| Compound | Space group | Case | Functional | Remark | Result |
|---|---|---|---|---|---|
| MgZn5S4Se2 | P3m1, #156 | - | DFT-LDA | - | calculated smallest direct gap 1.409 eV |
| GaAlIn2N4 | Pc, #7 | - | r²SCAN | - | volume 13.0 Å³/atom |
| CdMg2S2Se | R3m | at 4 GPa | HSE | without LO-TO splitting | top optical phonon 371 cm-1 |
| K2ThSb2 | P-3m1, #164 | - | GGA-PBEsol | without LO-TO splitting | top optical phonon 143 cm-1 |
| Y2SSe2 | C2/m, #12 | - | r²SCAN | - | lowest optical phonon at the zone centre (negative if imaginary) 76.60 cm⁻¹; mean lattice thermal conductivity at 300 K 3.575 W/(m K); mean lattice thermal conductivity at 300 K with a single isotope of each element 3.612 W/(m K) |
| ZnRhF6 | R-3, #148 | +2.4% isotropic strain within the (0001) plane | OFR2 | - | net moment 0.12 μB/atom |
| CaMgO2 | Pmmn | +2.4% biaxial strain in the (001) plane | r2SCAN+D3(BJ)-ATM | without LO-TO splitting | top optical phonon 538 cm-1 |
| Mg3ZnO4 | C2/m | - | r²SCAN | - | volume 9.4 Å³/atom |